Simulation summary

compound, symmetry, system, functional, remark, result
"thermal ALD of Ru on Ru(0001) from Ru(hfac)2(CO)2, then CH3CH(CH3)OH", -, "doses: 10 Pa for 2 s then 100 Pa for 10 s, with 5 s purges, hfac: hexafluoroacetylacetonate", a mean-field microkinetic model on optB88-vdW//rev-vdW-DF2 (worse than guessing on published processes), "this model missed its lab check; the model has no sink for the precursor's carbon, so any that stays limits growth; no growth of Ru, with solid C favoured; that may be false, as this functional puts deposition too far uphill", net Ru growth per cycle at 100 °C 0.00 atoms/nm²; net Ru growth per cycle at 200 °C 0.00 atoms/nm²; net Ru growth per cycle at 300 °C 0.00 atoms/nm²; net Ru growth per cycle at 400 °C 0.00 atoms/nm²
wurtzite GaN, P63mc, "F on N's site next to Mn on Ga's site, charge +1, spin 5/2, about Cs symmetry, nucleus: Ga with 4 N at 1.92 to 1.96 Å, 3.08 Å from the atom with the most spin, mean of 2 alike", HSE06, the isotropic part lacks core polarization, ⁶⁹Ga A-tensor eigenvalue of least magnitude 5.20 MHz; ⁶⁹Ga A-tensor eigenvalue of intermediate magnitude 5.80 MHz; principal value of A(⁶⁹Ga) with the greatest magnitude 7.51 MHz
cubic ordered Ga0.875Al0.125As, "F-43m, #216", "Te_{As} defect, ordered alloy, 16e site, 4 Ga neighbours at a mean 2.46 Å", DD-RSH-CAM + a hydrogenic model with r²SCAN's band mass, "spin-orbit coupling matters here, and is left out; this method missed its lab check", charge-state transition level (0/+) referenced to the VBM 1.71 eV; charge-state transition level (0/+) under the CBM 0.00 eV
the reaction SiH3CH3* → SiH2CH3* + H* on Si-terminated MnP-type RhSi(011) (axes b < a < c) precovered with 8.8 Cl per nm², -, 1.58 nm² cell, harmonic transition-state theory on rev-vdW-DF2, "this method missed its lab check on clean surfaces' barriers; may be too fast, as any rise to the separated fragments isn't counted", log10 of the backward rate constant in site⁻¹ s⁻¹ at 300 °C and unit coverages 5.2
N vacancy near the interface of Si3N4 on polar Al0.25Ga0.75N surfaces, -, "1.4 Å into the amorphous Si3N4 from interface 2, the N face, (000-1), of Al0.25Ga0.75N against Si3N4, total charge +1, reaction: the N vacancy + H2 → 2 H on its cations", r²SCAN + transition-state theory with a kT/h prefactor, one path at one site in one model; the bonds that change differ from those named; the reactants have a lower arrangement; not checked against measurements, "log10(k_forward [s⁻¹]), ZPE included, at 125 °C 4.5; log10(k_forward [s⁻¹]), ZPE included, at 400 °C 8.2"
fragmentation of adsorbed CH3N(CH3)CH2CHN(CH3)CH3 into CH3N(CH3)CHCH2 and N(CH3)2 adspecies on Al-terminated NiAl(100), -, -, harmonic transition-state theory on optB88-vdW//rev-vdW-DF2, the same calculation in rev-vdW-DF2 missed its lab check on barriers, log10 of the forward rate coefficient in s⁻¹ at 200 °C 7.1; log10 of the forward rate coefficient in s⁻¹ at 300 °C 8.3; log10 of the forward rate coefficient in s⁻¹ at 400 °C 9.2; log10 of the backward rate constant in site⁻¹ s⁻¹ at 300 °C and unit coverages -7.3
interstitial H at the coincidence interface of C54 TiSi2(001) with N-terminated wurtzite AlN(000-1), -, "one solute atom per 0.79 nm², matched at 4:9 surface cells, rotated by 0.1°, AlN strained by 2.5% and 1.9%, with a the shortest axis and c the longest", r2SCAN, "not checked against measurements; an idealized interface, with no sites tried inside the AlN; on the faces it's nearly two separate defects; the conductor would break within itself first; the fracture surfaces are metastable; includes a transfer of charge that parted faces wouldn't have", surface segregation energy of an interstitial solute from bulk TiSi2 onto the AlN fracture surface (< 0 when bound) -2.95 eV
gaseous Li(O2CH), -, name: (formato)lithium, binary-encounter-Bethe (BEB) theory on G0W0 levels//ωB97X-D3(BJ), not checked against measurements, ionization rate constant Kiz for Maxwellian electrons at Te = 2 eV 1.5e-16 m³/s; ionization rate constant Kiz for Maxwellian electrons at Te = 3 eV 1.3e-15 m³/s; ionization rate constant Kiz for Maxwellian electrons at Te = 5 eV 8.6e-15 m³/s; ionization rate constant Kiz for Maxwellian electrons at Te = 10 eV 4.5e-14 m³/s
"amorphous multicomponent oxide with In, Ga and Zn cations in a mole ratio of 1:1:4", -, "O atom (bonded to 1 In, 1 Ga and 1 Zn; 3.24 Å from the defect) at interstitial H (charge -1; as H on metal; nearest metals Zn at 1.6 Å, Zn at 1.8 Å, Zn at 2.7 Å, Zn at 3.0 Å and Ga at 3.1 Å)", LAK on r²SCAN geometries, such values missed their lab check; a learned potential made the glass; usually not the lowest form at this charge, NQCC C_Q for ¹⁷O 4.45 MHz
"amorphous multicomponent oxide with In, Ga and Zn cations in a mole ratio of 1:3:6", -, "O atom (bonded to 2 Ga and 1 Zn; 3.69 Å from the defect) at an O vacancy holding two H (charge +2; as one H on metal and a hydroxyl; the missing O was bonded to 4 Zn; nearest metals Zn at 1.8 Å, Zn at 2.1 Å, Zn at 2.7 Å, Zn at 2.9 Å and Ga at 3.5 Å)", HSE06 on r²SCAN geometries, such values missed their lab check; a learned potential made the glass, NQCC C_Q for ¹⁷O 5.43 MHz
amorphous gallium-zinc oxide (2:1 Ga:Zn), -, "O atom (bonded to 3 Ga; 2.45 Å from the defect) at an O vacancy holding one H (charge -1; as H on metal; the missing O was bonded to 2 Ga and 2 Zn; nearest metals Ga at 1.6 Å, Ga at 2.1 Å, Zn at 2.4 Å, Zn at 3.3 Å and Zn at 3.4 Å)", LAK on r²SCAN geometries, such values missed their lab check; a learned potential made the glass; metals trap two of the electrons; includes a lasting rearrangement of the glass, NQCC C_Q for ¹⁷O 4.70 MHz
CaTiO3-based perovskite alloy with 1 Na on the Ca sublattice and 1 Ta on the Ti sublattice per 8 formula units, -, "one quasirandom arrangement, vanishing stress tensor, sp. gr. P1, pseudocubic directions labeled so that a ≤ b ≤ c", PBEsol, "not checked against measurements; the perovskite cell's tilts and polarity may come from its cation order; the cell is polar, so this may be a frozen ferroelectric's response; includes local shifts around the defects", ionic polarization calculated from formal charges 12.2 μC/cm²
monoclinic (P21/c) ZrO2 with Nd on 6.25% of the cation sites and compensating vacancies on 1.56% of the O sites, -, "clamped to the polar phase's (001) plane at -2% biaxial strain, in its own lowest orientation, one quasi-random Zr30Nd2O63 cell", r²SCAN+rVV10, -, cell volume per cation 34.41 Å³; half the trace of the in-plane stress tensor (tensile positive) -9.0 GPa
amorphous indium-zinc oxide (1:3 In:Zn), -, "O atom (bonded to 1 In and 3 Zn; 3.56 Å from the defect) at an O vacancy (charge +2; the missing O was bonded to 1 In and 3 Zn; nearest metals Zn at 2.1 Å, Zn at 2.1 Å, In at 2.5 Å, Zn at 2.8 Å and In at 3.3 Å)", r2SCAN, "not checked against measurements; a learned potential made the glass; without the cell's charged background, about 0.2 eV higher per unit of positive charge; with the core hole its sign may differ", "O 1s BE shift (initial state only) vs. mean O BE of the defect-free film 0.64 eV; O 1s BE shift (initial state only, same atom, defective minus pristine) 0.15 eV"
rutile germanium dioxide, -, "V_{O}-V_{O} pair, charge +1, spin 1/2, about C2h symmetry, nucleus: O with 3 Ge at 1.86 to 1.97 Å, 1.97 Å from the atom with the most spin, mean of 4 alike", r²SCAN on HSE06 geometries, in a test radical the isotropic part was over 25% off the all-electron value, a_iso(¹⁷O) -51.4 MHz; anisotropic part b of the ¹⁷O hyperfine interaction (A∥ = a_iso + 2b) -7.26 MHz
"electron-induced cleavage of a free ZrCl4(OH2) molecule into neutral ZrCl4, the H2O⁺ fragment ion and 2 outgoing electrons", -, -, CCSD(T)//ωB97X-D3(BJ), not checked against measurements, minimum energy thermochemically required for the reaction at 0 K 13.16 eV
the reaction SiBr* → Br* + Si* on Si-terminated Mo5Si3(110), -, -, rev-vdW-DF2, not checked against measurements, reaction energy with each species adsorbed separately -0.26 eV
otherwise H-covered Si(111), -, "band of the rock of GeH3 bonded to Si (mixed with the motion of the slab's own bonds; 4 modes per cell) at the reacting site after the step Ge2H6(g) → GeH3* + GeH3* (at two neighbouring top atoms (bare Si and bare Si)), 1.2 nm² cell", r²SCAN+rVV10, "the product may have lower forms; less sure, as it couples to atoms that were held", harmonic wave number of the lowest-energy mode in the band 466 1/cm; harmonic wavenumber of the highest mode in the band 481 1/cm
amorphous gallium-zinc oxide (5:1 Ga:Zn), -, "O atom (bonded to 3 Ga at 1.81 to 1.88 Å) (the higher in coupling of 2 such), quenched sample no. 5, free of defects", HSE06 on r²SCAN geometries, such values missed their lab check; a learned potential made the glass, NQCC C_Q for ¹⁷O 5.29 MHz
"I-loss step SiClI2* → SiClI* + I* on the ScSi(010) slab (Sc/Si-terminated, bulk cell edges c < a < b)", -, -, harmonic transition-state theory on optB88-vdW//rev-vdW-DF2, the same calculation in rev-vdW-DF2 missed its lab check on barriers; further bonds break past the saddle, log10 of the forward rate coefficient in s⁻¹ at 200 °C 12.2; log10 of the forward rate coefficient in s⁻¹ at 300 °C 12.2; log10 of the forward rate coefficient in s⁻¹ at 400 °C 12.2; log10 of the backward rate constant in site⁻¹ s⁻¹ at 300 °C and unit coverages 3.4
"amorphous multicomponent oxide with In, Ga and Zn cations in a mole ratio of 2:3:1", -, "O atom (bonded to 1 In and 2 Ga; 3.28 Å from the defect) at interstitial H (charge +1; as a hydroxyl; nearest metals Zn at 2.5 Å, Ga at 2.6 Å, In at 2.6 Å, In at 2.7 Å and In at 2.7 Å)", LAK on r²SCAN geometries, "such values missed their lab check; a learned potential made the glass; the sign means little, as η is near 1", NQCC C_Q for ¹⁷O -5.13 MHz
YAl3N4, Cm, "Li on Al's site, an ordered alloy, on the 2a site with 4 N neighbours at a mean 1.95 Å, with the pure elements as reservoirs", rev-vdW-DF2 with HSE06 band edges, not checked against measurements, ΔHf (EF = E_VBM + Eg/2) 3.43 eV; thermodynamically stable charge state at EF = E_VBM + Eg/2 -2 e
"α-Al2O3(0001) (hydroxylated, bridging OH: 15.3 nm⁻²)", -, "band of the bend of OH bonded to two Al (the 2nd highest in wavenumber of 3 such; 3 modes per cell) at the reacting site after the step Ru(chd)(CO)3 → Ru(chd)(CO)2* + CO (chd = 1,3-cyclohexadiene), A_cell = 1.4 nm²", r²SCAN+rVV10, "not checked against measurements; the product may have lower forms; less sure, as it couples to atoms that were held", absolute IR intensity A per cell (E-field perpendicular to the surface) 42 km/mol
hydroxylated (-111) face of monoclinic-phase HfO2 with singly coordinated OH at 2.3 nm⁻² and bridging OH at 2.3 nm⁻², -, "band of the skeletal bend at C bonded to two C and N (mixed with the skeletal bend at CH bonded to two C; the 2nd highest in wavenumber of 3 such; one mode per cell) at the reacting site after the step OH* + aniline → NHPh* + H2O, A_cell = 1.3 nm²", PBEsol, such values missed their lab check in r2SCAN+rVV10; the product may have lower forms, harmonic frequency ω 537 1/cm
bare MgO(100), -, "ordered monolayer of the thiol C8H18S (R-SH → RS* + H*, R = octyl, H* on a surface anion), 3.79 molecules per nm², 1 per cell", rev-vdW-DF2, "this kind of calculation missed its lab check; such changes were mostly too negative; protons moved, so the layer isn't quite the equation's product", "vacuum level shift ΔE_vac on coating, excluding band bending -0.96 eV"
Mg-doped rock-salt BaO (1 Mg replacing Ba in 16 formula units), -, "R3m, relaxed at zero stress, pseudocubic axes a ≤ b ≤ c, monodomain, mechanically clamped response at 0 K", PBEsol, "the same calculation in r2SCAN+rVV10 missed its lab check; the cell is polar, so this may be a frozen ferroelectric's response", directionally averaged static relative permittivity εr 51.0; static relative permittivity along the a axis 51.0; b-axis static dielectric constant 51.0; c-axis static dielectric constant 51.0
shorted capacitor of wurtzite Al0.67Sc0.33N (0001) on Pt(111) and under W-ended WN(0001), -, "8 cation planes thick, ordered alloy with zigzag chains of the rarer cation, fcc Pt and NiAs-type WN strained to fit the film, abrupt single-domain model, polarized toward the top interface, at the interface that the polarization points toward", r²SCAN+rVV10, not checked against measurements, areal density of contacts between scandium in the film and tungsten in the electrode 25.3 per nm²; minimum distance between Sc in the film and W in the electrode 2.78 angstrom; average Sc(film)–W(electrode) contact distance 3.68 angstrom; areal density of contacts between aluminum in the film and tungsten in the electrode 21.7 per nm²; minimum distance between Al in the film and W in the electrode 2.92 angstrom; average Al(film)–W(electrode) contact distance 3.00 angstrom
bare Cu(111), -, "surface Cu atom (bonded to H and 9 Cu, and to Si of the adsorbate; level with the adsorbate-free surface's top heavy atom; one of 2 alike) beside intact adsorbed SiH3(NEt2), coverage 1.14 per nm²", r²SCAN on r²SCAN+rVV10 geometries, -, "Bader charge on Cu in the ground state -0.03 e; Bader charge on core-ionised Cu, counting the hole's positive charge 0.49 e"
interstitially incorporated O2 molecule in amorphous indium-zinc oxide (In:Zn molar ratio of 1:1), -, "at a site beside a void where it rests at charge 0 as a triplet O2 molecule, with O bonded to no metal, and O bonded to In at 2.41 Å, In at 2.62 Å, Fermi level at the conduction band minimum, against O2 gas", HSE06 (relaxed in HSE06), "a learned potential made the glass; not checked against measurements, and a related check on crystals missed; without dispersion; one site in one model", E_f (q = 0) 1.36 eV; E_f (q = -2) 0.48 eV
gas-phase reaction Ni(PF3)4 → Ni(PF3)3 + PF3, -, -, a collision-limit estimate on ωB97M(2)//PBE0-D3(BJ), not checked against measurements, "log10 k∞ (s⁻¹), upper bound, 200 °C -0.4; log10 k∞ (s⁻¹), upper bound, 300 °C 3.2; log10 k∞ (s⁻¹), upper bound, 400 °C 5.8"
zinc-blende Si0.5Ge0.5, "F-43m, #216", "Zn_{i} defect, an ordered alloy, charge +1, spin 1/2, about Td symmetry, nucleus: Zn with 4 Si at 2.50 Å and 6 Ge at 2.83 Å, part of the defect and with the most spin", HSE06, the isotropic part lacks core polarization, isotropic part of the zinc-67 hyperfine coupling 798 MHz; axial hyperfine parameter b(⁶⁷Zn) (where A∥ = a + 2b) 0.00 MHz
single Ti adatom at a close-packed step of Ag(100), -, -, transition-state theory on r²SCAN+rVV10, "this method missed its lab check on barriers; the adatom is metastable, as it's lower once it enters or rearranges the surface", step-edge diffusion hop rate per path along the lower side of the step at 25 °C 1.7e+07 s⁻¹; step-edge diffusion hop rate per path along the lower side of the step at 100 °C 2e+08 s⁻¹; step-edge diffusion hop rate per path along the lower side of the step at 250 °C 3.1e+09 s⁻¹; step-edge diffusion hop rate per path along the lower side of the step at 400 °C 1.5e+10 s⁻¹